Computed values

Pb3SnTi2O9 [Cmmm], at 3 GPa | DFT (r2SCAN) (remark: doubtful) | electron effective mass: 1.29 electron masses
Cu2CdSnO4 (copper cadmium tin oxide) [P-3m1, no. 164], biaxial ε∥ = +0.75%, (0001) plane | DFT-PBEsol | lattice constant a: 3.437 Å | lattice constant c: 11.42 Å | density: 5.999 g/cm³ | mean distance to the nearest neighbour: 1.900 Å | shortest distance from O to its first shell of neighbours: 1.752 Å | longest distance from O to its first shell of neighbours: 1.847 Å